orthorhombic Y2Ni5Cu5 (Pmmm)
functional: r2SCAN
optical dielectric constant (real part, 633 nm): -5.2
ε″(633 nm): 18

La5Bi4Te (Immm)
functional: r2SCAN+rVV10
optical dielectric constant (real part, 633 nm): 10
ε″(633 nm): 10

hexagonal Hf3RhAu2Al3 (P-62m)
functional: r2SCAN
optical dielectric constant (real part, 633 nm): 1.0
ε″(633 nm): 19

LaMgCuIn (F-43m)
functional: r2SCAN
optical dielectric constant (real part, 633 nm): -5.8
ε″(633 nm): 21

monoclinic Sr2Mg3Zn2 (C2/m)
functional: r2SCAN
optical dielectric constant (real part, 633 nm): -13
ε″(633 nm): 11

La5BiSe4 (Immm)
functional: r2SCAN+rVV10
optical dielectric constant (real part, 633 nm): 2.5
ε″(633 nm): 3.9

orthorhombic La2PdAg2 (Amm2)
functional: r2SCAN
optical dielectric constant (real part, 633 nm): -4.4
ε″(633 nm): 11

YBi (P63/mmc)
functional: r2SCAN+rVV10
optical dielectric constant (real part, 633 nm): 11
ε″(633 nm): 11

orthorhombic CuCoPdS4 (Imma)
functional: r2SCAN
optical dielectric constant (real part, 633 nm): 8.8
ε″(633 nm): 18

AgIn (C2/m)
functional: r2SCAN
optical dielectric constant (real part, 633 nm): -23
ε″(633 nm): 21

tetragonal Fe2NiPt3 (P4/mmm)
functional: r2SCAN
optical dielectric constant (real part, 633 nm): -4.5
ε″(633 nm): 29

tetragonal Ti2Rh9Sn (P4/mmm)
functional: r2SCAN
optical dielectric constant (real part, 633 nm): -7.0
ε″(633 nm): 38

orthorhombic Mg3Pd2Ga3 (Cmcm)
functional: r2SCAN
optical dielectric constant (real part, 633 nm): -16
ε″(633 nm): 12

La3Pt2Ga9 (Immm)
functional: r2SCAN
optical dielectric constant (real part, 633 nm): 1.5
ε″(633 nm): 26

Ni2InSn2 (Pmmn)
functional: r2SCAN
optical dielectric constant (real part, 633 nm): -8.2
ε″(633 nm): 25

Y4AuTe2S (P2/m)
functional: r2SCAN+rVV10
optical dielectric constant (real part, 633 nm): 2.0
ε″(633 nm): 6.8